DFT results

At the DFT (PBEsol) level, LaPt₂GaGe (space group I4mm) shows a free-carrier plasma energy averaged over all directions of 4.767 eV, an in-plane Drude plasma frequency of 4.693 eV, an intraband plasma frequency ωp (E ∥ c) of 4.910 eV, a ⟨ρλ⟩ (orientational average) of 11.24 10⁻¹⁶ Ω m², a ρλ perpendicular to the c-axis of 10.59 10⁻¹⁶ Ω m² and a ρ0λ along c of 12.79 10⁻¹⁶ Ω m².
At the DFT (r2SCAN) level, Y₂PdSn₃ (space group Cm) (on the lattice of Ca2PdSn3) shows a free-carrier plasma energy averaged over all directions of 3.011 eV and a ⟨ρλ⟩ (orientational average) of 25.07 10⁻¹⁶ Ω m².
At the DFT (r2SCAN) level, Cd2La3In (space group P4/mmm) shows a free-carrier plasma energy averaged over all directions of 3.294 eV, an in-plane Drude plasma frequency of 3.205 eV, an intraband plasma frequency ωp (E ∥ c) of 3.467 eV, a ⟨ρλ⟩ (orientational average) of 16.89 10⁻¹⁶ Ω m², a ρλ perpendicular to the c-axis of 16.58 10⁻¹⁶ Ω m² and a ρ0λ along c of 17.55 10⁻¹⁶ Ω m².
According to DFT (PBEsol), Zr₃TiO (space group Pm3̄m) has a free-carrier plasma energy averaged over all directions of 4.421 eV, a ⟨ρλ⟩ (orientational average) of 10.35 10⁻¹⁶ Ω m², a Poisson's ratio from the Hill-averaged bulk and shear moduli of 0.281, an aggregate compressional wave velocity VP of 6.120 km s⁻¹, a transverse sound velocity vt of the polycrystalline aggregate of 3.375 km s⁻¹ and a ΘD (elastic) of 432.3 K.